Computed values

Compound; System; Theory; Remark; Computed Eg (counting any defect levels) [eV]
HfO₂ with the monoclinic P21/c structure and 6.25% cationic substitution by Si; clamped to the polar phase's (001) plane at -3% biaxial strain, in its own lowest orientation, one quasi-random Hf30Si2O64 cell; HSE06 on r2SCAN+rVV10 geometries; not checked against measurements; 5.43